Calculations on Si substituting for Be in antifluorite Be2B (Fm-3m) (1 in 32) with DFT (r2SCAN) yield an electronic density of states near the Fermi level (within about 0.4 eV) of 0.239 states/eV per atom. With DFT-PBEsol, we obtain for monoclinic As2 Mo1 P2 W1 (Cm) an electronic density of states near the Fermi level (within about 0.4 eV) of 0.228 states/eV per atom, a Voigt–Reuss–Hill shear modulus of 120.7 GPa, a modulus of elasticity (Hill average) of 295.6 GPa and a Poisson's ratio (Hill) of 0.225. Calculations on monoclinic Hf1 Nb1 O8 Ti1 Zr1 (P2) with DFT (LDA) yield a net magnetization of 0.03 μB/atom. With DFT-PBE, we obtain for trigonal C1 Ge5 Si2(11-20) surface (P3m1) (slab thickness = 5.6 Å) a WF of 4.59 eV. Calculations on Sr2CaO3 (P-3m1) (under -2.4% of biaxial strain in the (0001) plane ({111} on the underlying cubic axes)) with rSCAN yield a computed widest DOS gap near the Fermi level E_F of 3.765 eV and a computed occupied-unoccupied gap of 3.765 eV. With DFT-PBEsol, we obtain for trigonal Cd12 S9 Se1 Te2 (P31m) an atomic volume of 26.5 Å^3/atom. With DFT-PBEsol, we obtain for monoclinic As1 Ga4 P1 Sb2(010) surface (Cm) (slab thickness = 6.2 Å) a surface energy of 0.64 J/m2. With DFT-PBEsol, we obtain for monoclinic Ge5 Sn3 (Pm) a length of lattice vector a of 6.971 angstrom, a lattice parameter b of 4.233 angstrom, a unit-cell parameter c of 7.337 angstrom and a lattice parameter β (conventional cell) of 90.01 degrees.